According to RPBE//rev-vdW-DF2, TaHBr4* + H* → TaBr4* + H2* on Al-terminated Al3Ta(110) (remark: this method puts whole depositions too far uphill) has a ΔEr (each adsorbed species calculated separately) of -0.21 eV.